Computed values

Formula  Space group  Case  Theory  Remark  Result
Sr3GeO5  P-43m  -  HSE12  -  calculated band gap 4.31 eV
lanthanum copper silicide LaCuSi  #187  -  r2SCAN meta-GGA  -  resistivity times mean free path, ρλ (in the basal plane) 24.56 10⁻¹⁶ Ω m²; resistivity times mean free path, ρλ (along c) 40.51 10⁻¹⁶ Ω m²
Ba-Pt-Al compound BaPt2Al2  #139  -  HSE06 hybrid DFT  -  calculated band gap 0.00 eV
Zr2HfS3Se3  #156  -  HSE06+D3(BJ)  -  calculated band gap 1.02 eV
TaNb5Fe2  I4/mmm  -  LDA (VWN)  -  net moment 0.12 μB/atom
Cu4SSeTe2  #156  (10-10) biaxial strain, ε∥ = +3%, ε⊥ = 0  HISS+SOC  -  density of states within about 0.2 eV of the Fermi level 0.602 states/eV per atom
beryllium zinc sulfide BeZn3S4  #215  +1.6% axial strain along [001] at fixed cross-section  DFT-LDA  without LO-TO splitting  top optical phonon 508 cm-1
Zn2Mg2Se3Te  #8  -  HSE06 hybrid DFT  -  calculated band gap 2.43 eV
cesium sodium mercury selenide CsNaHgSe2  #119  fixed CsNaHgTe2 cell  WC  without LO-TO splitting  top optical phonon 204 cm-1
Cd3Te2Se  Cmc21  -  DFT (PBEsol)  -  calculated band gap 0.62 eV
Ga2MgSe3Te  #1  -  DFT-LDA  -  volume 25.9 Å³/atom
AgGeSiAs2P  #1  -  optB86b-vdW  doubtful: it includes the strain energy of another functional's geometry  energy of mixing from AgGeSiP3 and AgGeSiAs3 in the Cm structure 9.279 meV/atom